With transition-state theory with Eckart tunneling on ωB97M-V//ωB97X-D3(BJ), we obtain for the bimolecular gas-phase addition step N₂H₄ + WOF₄ → W(NH₂NH)(OH)F₄ (remark: not checked against measurements; may be far slower at low pressure) a high-pressure-limit log₁₀(reaction efficiency per collision) at 100 °C of -11.5, a high-pressure-limit log₁₀(reaction efficiency per collision) at 200 °C of -10.5, a high-pressure-limit log₁₀(reaction efficiency per collision) at 300 °C of -9.7 and a high-pressure-limit log₁₀(reaction efficiency per collision) at 400 °C of -9.1.
Calculations on a surface Mo atom (bonded to 2 H and 10 Mo, and to Si of the adsorbate; 0.1 Å above the adsorbate-free surface's top heavy atom) beside reacted trisilylamine (split into H7NSi3 (on Mo) and 2 × H (on Mo)) on Mo(110) (clean surface) (0.89 nm⁻² coverage) with r2SCAN ΔSCF on r2SCAN+rVV10 geometries (remark: its lab check passed, but had no case like this; other products may be lower) yield a binding energy of the Mo 3d5/2 photoemission line (zero at the Fermi level, calibrated using one measured line) of 227.78 eV, a Mo 3d5/2 binding energy shift relative to the substrate peak of -0.11 eV, a Mo 3d5/2 BE shift from the substrate line (initial-state part only) of -0.07 eV and a final-state component of the Mo 3d5/2 CLS (referenced to the substrate line) of -0.04 eV.
With RPBE, we obtain for Al at the coincidence-type interphase boundary between (111)-oriented Cu and (0001)-oriented, Ta-terminated trigonal Ta₂N (1 solute per 0.72 nm², 13:9 surface unit cell match, twist angle 13.9°, Ta₂N strain -1.2% and -1.2%) (remark: the same calculation in r2SCAN missed its lab check; an idealized interface, with no sites tried inside the Ta2N; the conductor would break within itself first) a Rice-Wang change in cleavage work per impurity atom (negative when embrittling), impurity left on the Ta₂N side of the cleaved interface of 0.68 eV.
Calculations on NH₃ on clean C54-TiSi₂(001) (adsorbed without dissociation, 0.64/nm²) with r2SCAN+rVV10 (remark: the thin slab distorts; the surface is metastable, as it has a lower form) yield an adsorbate charge state from Bader charge analysis (net charge, electron gain negative) of 0.04 e and an adsorbate-induced work function change of -0.50 eV.
Calculations on the reaction GeH4(g) → GeH3* + H* (dissociative adsorption; GeH3 goes to the C atom and H to the Si atom) at an atom of a step's edge and a top atom bonded to it (bare Si and bare C) on otherwise H-covered 4H-SiC(000-1) with bilayer steps (2.62 nm² cell) with ωB97M-V//r2SCAN+rVV10 (remark: r2SCAN+rVV10 missed its lab check on barriers) yield an energy barrier measured from the adsorbed state of 0.39 eV, a saddle-point energy relative to the separated reactants of -0.01 eV, an Ea,rev of 3.03 eV and an overall energy barrier (largest rise from any state to a later one) of 0.39 eV.
Calculations on the reaction H* + H* → H2(g) (recombinative desorption) at neighbouring atoms of two dimers in one row (Si-H and Si-H) on H-covered Si(001)-2×1, with one Ge atom in the nearest like top site that isn't bonded to the site (2.36 nm² cell) with RPBE//r2SCAN+rVV10 (remark: not checked against measurements) yield a net reaction energy to the desorbed, separated products of 2.09 eV, a reaction energy to the adsorbed products, before desorption of 2.11 eV and a product desorption energy of -0.02 eV.
With ωB97M-V/C-PCM//B3LYP-D4, we obtain for Si–N bond cleavage by aqueous OH⁻ in the silicon nitride cluster model Si(OH)₃-NHSiH₃ (3 additional explicit water molecules, 1 M etchant, associative mechanism) (remark: this method missed its lab check; ωB97M-V's Si-N barriers are far below those from measured etch rates) a maximum Gibbs energy rise from the reactants or any minimum to a later transition state at 25 °C of 58.8 kJ mol⁻¹ and a log10 of the Eyring rate constant per bond (s⁻¹) at 25 °C and 1 M etchant of 2.5.
With r2SCAN ΔSCF on r2SCAN+rVV10 geometries, we obtain for a Hf atom (in Cl3HHfLaO2; bonded to O and 3 Cl, and to O of the surface) of the adsorbed product of the step La-O-H* + HfCl4 → La-O-HfCl3* + HCl (earlier: LaCp3 binds at O-H and loses Cp as CpH, then H2O replaces the grafted group's Cp with OH, releasing CpH (twice)) on α-cristobalite SiO₂(101) with 4.9 Q³ silanols/nm² (0.61 nm⁻² coverage) (remark: its lab check passed, but had no case like this; its calibration, in a metal, may not carry over; the product may have lower forms; less sure, as electrons probably drifted into a level that the hole pulls down; less sure for a transition metal in a compound) a Hf 4f7/2 core-electron binding energy (CEBE) from the adsorbate-free substrate's vacuum level on a scale anchored to one measured line of 22.45 eV.
Calculations on a freestanding 0.44 nm (112) film of tetragonal NbP (space group I4₁md) (4 atomic planes, top and bottom surfaces differ, upper one terminated by Nb) with PBEsol on rescaled r2SCAN geometries (remark: this method missed its lab check on elements' work functions) yield a (Φ_top + Φ_bottom)/2 of 4.61 eV.
With DFT-r2SCAN, we obtain for 1T-HfTe₂ (space group P3̄m1) (r2SCAN-optimized geometry) (remark: without dispersion, so weakly bound layers or chains may lie too far apart; its Fermi surface is small, so slight doping could change this greatly; it has a gap, or nearly one, in some functional, so may be no metal; the lattice has imaginary phonons at 295 K in one or more functionals) an a-axis ρ₀λ figure of merit in the constant-mean-free-path approximation of 226 ×10⁻¹⁶ Ω m², a ρ₀λ product along c (constant mean free path approximation) of 1250 ×10⁻¹⁶ Ω m² and a product of bulk resistivity and electron mean free path ρ0λ (constant λ, conductivity averaged over directions) of 311 ×10⁻¹⁶ Ω m².
Calculations on Zr_In in cubic AlAs₄In₃ (space group P4̄3m) (chemically ordered alloy) with r2SCAN+rVV10 yield a distance between Zr and its nearest neighbor As in the +1 charge state of 2.62 angstrom and a displacement of Zr from the lattice site in charge state +1 of 0.02 angstrom.
With DFT-r2SCAN, we obtain for an O atom (bonded to 2 Ga and 1 Zn; 2.37 Å from the defect) at an O vacancy holding one H (charge -1; as H on metal; the missing O was bonded to 3 Ga; nearest metals Ga at 1.3 Å, Ga at 2.0 Å, Ga at 2.4 Å, Ga at 3.0 Å and Ga at 3.5 Å) in amorphous GaZnO_x (Ga/Zn = 5/1) (remark: not checked against measurements; a learned potential made the glass; metals trap two of the electrons, and in HSE06 such forms are almost never as stable as charge +1; without the cell's charged background, about 0.2 eV higher per unit of positive charge; with the core hole its sign may differ) an O 1s binding energy shift without final-state effects, relative to the O average in the defect-free film of -0.55 eV and a ΔEB(O 1s, initial state) with respect to the same site in the defect-free cell of -0.35 eV.